Computed values

| crystal | space group | theory | volume [Å³/atom] |
|---|---|---|---|
| Sr2CdB2O6 | C2/m | HISS | 12.2 |
| TiCd2 | P4/nmm | r2SCAN meta-GGA | 19.5 |